Calculated properties

With LDA on r2SCAN+rVV10 geometries, we obtain for a free-standing (0001) film of 7 cation layers cut from wurtzite (P63mc) AlN (2×2 cell, with 3 × (OH⁻ added on the positive face and H⁺ added on the negative face), doped with 1 Sc for Al per 33 Å² cell, dopants in the outermost cation layer at the polarization's negative face) (remark: not checked against measurements) a solution energy (taking up rock-salt ScN and giving off wurtzite AlN) of 1.504 eV per Sc.